First-principles data

Sn4CuPt3Sr2 [P-4m2, no. 115] by SOGGA => ΔH_f -0.69 eV per atom
CdAg3 [P63/mmc], +1.5% biaxial strain in the (0001) plane by DFT (PBEsol) => N(E) within ~0.2 eV of E_F 0.259 states/eV per atom, strain energy E_s 3.276 meV per atom, direction-averaged in-plane stress σ_ip (positive for tension) 2.065 GPa